Computed values

Compound	Space group	Theory	Remark	Mixing enthalpy with respect to Fm-3m ZrC and Fm-3m HfC [meV/atom]
ordered Hf<sub>0.75</sub>Zr<sub>0.25</sub>C	Pm-3m	DFT (PBE)	doubtful: it includes the strain energy of another functional's geometry	0.613